{"compound": "Cd2Zn2TeSe3", "space_group": "C2", "system": "Li on Zn's site", "method": "a hydrogen-like model (on r2SCAN+rVV10's band mass)", "remark": "a hydrogen-like estimate", "acceptor level position above Ev [eV]": 0.05, "deepest defect level measured from the nearest band edge [eV]": 0.05}
{"compound": "InAl3Sb4", "space_group": "P-43m", "system": "V on In's site", "method": "r2SCAN+rVV10, against HSE06's band edges", "acceptor level position above Ev [eV]": 1.00, "deepest defect level measured from the nearest band edge [eV]": 0.51}
{"compound": "Ba2ZnO3", "space_group": "C2/c", "system": "interstitial O", "method": "r2SCAN, against HSE06's band edges", "acceptor level position above Ev [eV]": 2.09, "deepest defect level measured from the nearest band edge [eV]": 2.20}
{"compound": "Y2Ba2O5", "space_group": "C2/m, #12", "system": "Rb(Ba)", "method": "r2SCAN, against HSE06's band edges", "acceptor level position above Ev [eV]": 0.86, "deepest defect level measured from the nearest band edge [eV]": 0.86}
{"compound": "Ag6SiO8S", "space_group": "I4_1/amd, #141", "system": "P(S)", "method": "r2SCAN, against HSE06's band edges", "acceptor level position above Ev [eV]": 0.08, "deepest defect level measured from the nearest band edge [eV]": 0.08}
{"compound": "Ge2TeSe", "space_group": "Pm", "system": "interstitial C", "method": "a hydrogen-like model (on r2SCAN+rVV10's band mass)", "remark": "a hydrogen-like estimate", "acceptor level position above Ev [eV]": 0.00, "deepest defect level measured from the nearest band edge [eV]": 0.00}
{"compound": "pyrite-type GeN2", "space_group": "Pa-3", "system": "Al on Ge's site", "method": "a hydrogen-like model (on r2SCAN's band mass)", "remark": "a hydrogen-like estimate", "acceptor level position above Ev [eV]": 0.05, "deepest defect level measured from the nearest band edge [eV]": 0.05}
{"compound": "GaZnAsS", "space_group": "R3m, #160", "system": "Co(Ga)", "method": "r2SCAN, against HSE06's band edges", "acceptor level position above Ev [eV]": 0.62, "deepest defect level measured from the nearest band edge [eV]": 0.62}
{"compound": "Al5Bi3O12", "space_group": "Ia-3d, #230", "system": "Cr(Bi)", "method": "r2SCAN, against HSE06's band edges", "acceptor level position above Ev [eV]": 2.59}
{"compound": "ordered AlSb0.5As0.5", "space_group": "I-42d, #122", "system": "Si(As)", "method": "r2SCAN+rVV10, against HSE06's band edges", "acceptor level position above Ev [eV]": 0.04, "deepest defect level measured from the nearest band edge [eV]": 0.04}
{"compound": "ordered In0.75Ga0.25P", "space_group": "P-43m, #215", "system": "Mg(In)", "method": "a hydrogen-like model (on r2SCAN's band mass)", "remark": "a hydrogen-like estimate", "acceptor level position above Ev [eV]": 0.05, "deepest defect level measured from the nearest band edge [eV]": 0.05}
{"compound": "SnBe2SiAs4", "space_group": "I-4, #82", "system": "Cr(Si)", "method": "r2SCAN, against HSE06's band edges", "acceptor level position above Ev [eV]": 0.74, "deepest defect level measured from the nearest band edge [eV]": 0.57, "defect-related photoluminescence (PL) peak energy [eV]": 0.56, "defect capture barrier Eb (classical) [eV]": 0.45}